Computed values

According to DFT-r2SCAN, Tb₃Cu₄Sn₂Ge₂ [Immm] has a density of 8.85 g/cm³, an energy above competing phases of -21 meV/atom and a states at Fermi level of 0.20 per eV per atom. At the r2SCAN+rVV10 level, Zn3SbI2Cl [Pm] shows a density of 4.67 g/cm³, an energy above competing phases of 47 meV/atom and a cohesive energy of 2.29 eV/atom. At the DFT-HSE06 level, Er7IrI12 [R-3] shows a density of 6.30 g/cm³ and an energy above competing phases of -9 meV/atom. At the DFT-r2SCAN level, Ba₃Ir [Pnma] shows a density of 5.99 g/cm³, an energy above competing phases of 88 meV/atom, a cohesive energy of 3.44 eV/atom and a states at Fermi level of 0.80 per eV per atom. According to r2SCAN+rVV10, Li₅ReN₄ [Pmmn] has a density of 4.32 g/cm³, an energy above competing phases of -99 meV/atom and a cohesive energy of 4.34 eV/atom. According to DFT-r2SCAN, ilmenite KSbO₃ has a density of 4.50 g/cm³, an energy above competing phases of 6 meV/atom and a cohesive energy of 4.16 eV/atom. At the DFT-r2SCAN level, Tm₃N₂S [P3̄m1] shows a density of 10.07 g/cm³, an energy above competing phases of 0 meV/atom and a states at Fermi level of 0.16 per eV per atom. At the DFT-r2SCAN level, GaAlAsP [R3m] shows a density of 3.89 g/cm³, an energy above competing phases of 15 meV/atom and a cohesive energy of 3.76 eV/atom.